First-principles data

tetragonal ordered TiIn₀.₂Al₀.₈ [P4/mmm, #123] was studied in HSE, where its theoretical bandgap energy equals 0.0 eV.
Within GGA-PBEsol, hexagonal titanium gold zinc carbide Ti₄AuZnC₂ [P6̄m2, #187] is found to have an isotropic shear modulus μ (Hill approximation) of 74.65 GPa, a VRH Young's modulus of 192.4 GPa, an elastic stiffness constant C11 of 277.1 GPa, an elastic stiffness constant C12 of 115.8 GPa, an elastic stiffness constant C13 of 77.88 GPa and an elastic stiffness constant C33 of 269.6 GPa.
trigonal scandium indium gallium nitride ScInGaN₃ [P3m1, #156] (uniaxial strain ε = +0.75% along [0001]) was studied in TM, where its E_strained − E_unstrained equals 0.565 meV per atom and its uniaxial stress (+ tensile, − compressive) equals 2.538 GPa.
Within r²SCAN, cubic magnesium lutetium oxide MgLu₃O [Pm3̄m, #221] is found to have a density of states N(E) averaged over approximately EF ± 0.2 eV of 0.477 states/eV per atom.
Within PET-OMat-S+D3(BJ) (machine-learned potential), orthorhombic platinum magnesium oxide Pt₃MgO₆ [Cmmm, #65] is found to have an average volume per atom of 11 Å^3/atom.
Within DD-r2SCANH, tetragonal barium gold indium oxide Ba₂AuInO₄ [P4/mmm, #123] is found to have a theoretical minimum direct band gap of 3.839 eV.
Within r²SCAN, SrCaYAgSe4 [P2/m] is found to have an average volume per atom of 26 Å^3/atom.
Within r²SCAN, tetragonal CuGaSiSe₄ [I4̄, #82] is found to have a unit-cell edge length a of 5.628 angstrom, a unit cell dimension c of 10.28 angstrom, a crystallographic density Dx of 4.866 g/cc and an average nearest-neighbor distance ⟨dNN⟩ of 2.331 angstrom. Experiment gives CuGaSiSe4 (tetragonal) a density of 4.74 g/cm³.